crystal	case	theory	remark	log10 k_fwd (s⁻¹) at 200 °C	log10 k_fwd (s⁻¹) at 300 °C	log10 k_fwd (s⁻¹) at 400 °C
MoCl4(a) → MoCl3(a) + Cl(a) on the Mo(110) surface with a preadsorbed chlorine density of 5.3 atoms/nm²	slab cell with a surface area of 1.12 nm²	harmonic transition-state theory on r2SCAN+rVV10//rev-vdW-DF2	the same calculation in rev-vdW-DF2 missed its lab check on clean surfaces' barriers; the layer rearranges into a higher form than its reference, and a lower one may exist; it may split as it lands; may be too fast, as any rise to the separated fragments isn't counted; further bonds break past the saddle	3.5	5.2	6.3